Calculated properties

We ran r2SCAN meta-GGA on the (102) surface of WGe2 (space group Pnma) and found that its surface energy is 1.73 J/m².

When the (0001) facet of trigonal BaCu2GeS4 (space group P3_121) is calculated with r2SCAN meta-GGA, the surface energy is 0.56 J/m².

When the (001) facet of tetragonal ordered Zr1.5Ti0.5Cu (space group P4mm) is calculated with r2SCAN meta-GGA, the surface energy is 1.69 J/m².

When the (112) surface of ThCoSi3 (space group I4mm) (no spin) is calculated with r2SCAN meta-GGA, the surface energy is 1.43 J/m².